DFT results

According to LDA, PtCo3Ni (Cm) has a calculated bandgap energy of 0.00 eV.

According to HSEsol, a (110) surface slab of PtPdTe4 (roughly 12 angstroms thick, using the ordered phase's crystallographic axes, outermost tellurium atoms replaced by selenium) has a calculated bandgap energy of 0.00 eV.

According to HSE, Ag5F3Br2 (C2/m) has a calculated bandgap energy of 1.36 eV.

At the BEEF-vdW level, Sr4Pd8BiSb3 (Fmm2) shows a calculated bandgap energy of 0.00 eV.

According to HSE, a (010) surface slab of Al2Si2O7 (roughly 12 angstroms thick, using the ordered phase's crystallographic axes) has a calculated bandgap energy of 6.43 eV.

According to HSEsol, Nb2Mo3 (R-3m) has a calculated bandgap energy of 0.00 eV.

At the vdW-DF2 level, BaAg4As2(001) (P42/mnm) (6.4 Å thick film) shows a calculated bandgap energy of 0.00 eV.

According to HSE, a (10-10) surface slab of TiPdIn (approx. thickness 8 Å, Mg instead of the outermost In) has a calculated bandgap energy of 0.00 eV.

At the HSE level, Au8In(100) (C2/m) (12.9 Å thick film) shows a calculated bandgap energy of 0.00 eV.

According to r2SCAN+D3(BJ), a 2D sheet of ThOPo (P4/nmm) (1 monolayer) has a calculated bandgap energy of 1.08 eV.

At the mBEEF level, Ge3Si(010) (Pmm2) (H-capped slab of thickness 19.5 Å) shows a calculated bandgap energy of 0.72 eV.

At the HSE06+D3(BJ) level, Hf2VSnSe8 (P2/m) (remark: not the ground state; doubtful: the cells may differ in a second way, such as a distortion that only some of them made, so their differences needn't come from the stated change) shows a calculated bandgap energy of 0.36 eV.

According to HSE, the (100) surface of LaZrNbN3 (P21/m) (11.2 Å film) has a calculated bandgap energy of 0.00 eV.

According to HSE06+D3, a 2D sheet of Hf3S5Te (P31m) (2 layers thick) has a calculated bandgap energy of 1.55 eV.

At the HSE level, Ti2V4Pd3 (Fmm2) shows a calculated bandgap energy of 0.00 eV.

At the HSE level, YAgCu (I4mm) shows a calculated bandgap energy of 0.00 eV.